{"compound": "GeSi₅", "space_group": "Imm2, orthorhombic", "system": "ε_[001] = +3%, uniaxial", "method": "PBE", "lowest optical phonon frequency at Γ (imaginary shown as negative) [cm^-1]": 119.3}
{"compound": "FeCoPtNi", "space_group": "Pmmm, orthorhombic", "system": "(001) in-plane biaxial strain of +1.6%, no out-of-plane cell relaxation", "method": "PBE", "nearest-neighbor distance averaged over all atoms [Å]": 2.621, "d_min(Pt–first shell) [Å]": 2.621, "longest Pt bond length in the first coordination shell [Å]": 2.636}
{"compound": "Al3P2As", "space_group": "P3m1", "method": "r2SCAN+D3(BJ)-ATM", "m_h* (harmonic average over directions) [m0]": 0.337, "polycrystalline shear modulus in the Voigt-Reuss-Hill approximation [GPa]": 49.48, "Hill-averaged Young's modulus [GPa]": 124.9, "elastic stiffness c11 [GPa]": 163.1, "elastic stiffness c12 [GPa]": 54.86}
{"compound": "CaPbHf2O6", "space_group": "P4/mmm", "method": "PBEsol", "remark": "doubtful", "electron effective mass m* [m0]": 0.46}
{"compound": "β-silicon carbide", "system": "(001) in-plane biaxial strain of +4.5%, no out-of-plane cell relaxation", "expt.": "unstrained SiC (3C, F-43m): electronic permittivity 6.52 (index squared extrapolated to zero photon energy, refractive index extrapolation); unstrained SiC (beta, F-43m): refractive index 2.66 (at 568 nm); unstrained SiC (hexagonal (synthetic moissanite), P63mc): size of the birefringence 0.043 (single crystal, at 589 nm)", "method": "PBE+D3", "direction-averaged optical dielectric constant": 7.255, "static refractive index n(0) averaged over directions": 2.693, "birefringence (n_e − n_o)": -0.041}
{"compound": "Mn₈TlO₁₃", "space_group": "R3̄, rhombohedral", "method": "PBE+U", "average volume per atom [A^3/atom]": 12}
{"compound": "Cd₆HgTe₇", "space_group": "R3m, rhombohedral", "method": "PBE", "computed VBM–CBM gap [eV]": 0.2}
{"compound": "GeIn₃SbS₇", "space_group": "P3m1, trigonal", "method": "optB86b-vdW", "remark": "doubtful: the gap is so narrow that the bands may be inverted", "m_h* (harmonic average over directions) [m0]": 0.565}
{"compound": "strontium hafnate", "space_group": "Pm3̄m, cubic", "system": "cell parameters taken from SrTiO₃", "method": "LDA", "compression modulus [GPa]": 358}
{"compound": "sodium silicide", "space_group": "C2/c, monoclinic", "system": "(001) in-plane biaxial strain of +2.4%, no out-of-plane cell relaxation", "method": "PBEsol", "computed VBM–CBM gap [eV]": 1.0}
{"compound": "MgZnIn4O8", "space_group": "F-43m", "method": "HSE06@PBE", "computed VBM–CBM gap [eV]": 3.2}
{"compound": "VPtTe₄", "space_group": "P2/m, monoclinic", "method": "PBEsol", "average volume per atom [A^3/atom]": 25}
{"compound": "InGa₅P₃As₃", "space_group": "Pm, monoclinic", "system": "ε_[001] = +3%, uniaxial", "method": "MACE-MPA-0+D3(BJ) (machine-learned potential)", "average volume per atom [A^3/atom]": 23}
{"compound": "CoSnS₃", "space_group": "R3c, rhombohedral", "system": "without spin polarization", "method": "rSCAN", "remark": "doubtful: it includes the strain energy of another functional's geometry", "total energy with respect to the ferromagnetically initialised solution [meV per Co atom]": 309.9}
{"compound": "MoReSn₂S₈", "space_group": "P3m1, trigonal", "method": "PBE+D3(BJ)", "unit-cell edge length a [Å]": 3.392, "cell parameter along the c axis [Å]": 23.58, "density ρ [g/cm3]": 5.486, "nearest-neighbor distance averaged over all atoms [Å]": 2.497, "d_min(Re–first shell) [Å]": 2.415, "longest Re bond length in the first coordination shell [Å]": 2.418}
{"compound": "MoCoSi4", "space_group": "R-3m", "system": "at 1.5 GPa", "method": "PBEsol", "average volume per atom [A^3/atom]": 14}
{"compound": "Ga7AlSb8", "space_group": "Pmm2", "method": "PBEsol", "unit-cell edge length a [Å]": 4.334, "b [Å]": 8.670, "cell parameter along the c axis [Å]": 12.19, "density ρ [g/cm3]": 5.397, "nearest-neighbor distance averaged over all atoms [Å]": 2.647, "d_min(Sb–first shell) [Å]": 2.645}
{"compound": "cesium lead triiodide", "space_group": "Pm3̄m, cubic", "system": "cell parameters taken from CsPbBr₃", "method": "GW (G0W0@PBE)", "computed VBM–CBM gap [eV]": 1.1}
{"compound": "Cs₃TaO₈", "space_group": "I4̄2m, tetragonal", "method": "MACE-MPA-0 (machine-learned potential)", "average volume per atom [A^3/atom]": 20}
{"compound": "Tb₂Fe₅Zn₂", "space_group": "R3̄m, rhombohedral", "method": "PBE", "average volume per atom [A^3/atom]": 16}
{"compound": "EuSnO₂Cl₂", "space_group": "P4mm, tetragonal", "method": "r²SCAN", "magnetic moment per atom [μB per atom]": 1.1}
{"compound": "HfSnS₄", "space_group": "P3̄m1, trigonal", "method": "PBE", "remark": "doubtful: it includes the strain energy of another functional's geometry", "heat of formation [eV per atom]": -1.0}
{"compound": "ScGa₂AlS₆", "space_group": "R3, rhombohedral", "method": "SevenNet-l3i5+D3(BJ) (machine-learned potential)", "compression modulus [GPa]": 93}
{"compound": "fluorite-type niobium dihydride", "method": "PW91", "elastic stiffness c44 [GPa]": 81.41, "Voigt-Reuss-Hill Poisson ratio ν_VRH": 0.312, "longitudinal wave speed c_L in a polycrystal [km/s]": 6.465, "v_t (polycrystal) [km/s]": 3.379, "Debye temperature (elastic) [K]": 564.9}